DFT-r2SCAN run on Tl3VO4 (space group I-43m), (110) surface finished: IP = 5.8 eV
DFT-r2SCAN run on Hf2TcB2 (space group #127) finished: net magnetization = 0.0 μB per atom